First-principles data

| Formula | Method | Remark | Shortest interatomic distance to C at the top of the lowest hopping barrier [Å] | Perpendicular height at the transition state for the most favourable hop, referenced to the clean surface's highest atom [Å] | net atomic charge from Bader analysis at the saddle of the easiest hop [e] | Magnitude of the Hirshfeld atomic spin population N↑ − N↓ of the adatom at the easiest hop's saddle point [μ_B] |
|---|---|---|---|---|---|---|
| individual Co atom on an uncovered TaC(100) substrate | r²SCAN+rVV10 | functionals disagree on its spin | 1.99 | 1.59 | 0.00 | 1.68 |